First-principles data

K2MgGeSe4 (I-42m) by TM (remark: doubtful: it includes the strain energy of another functional's geometry) → formation energy -1.03 eV/atom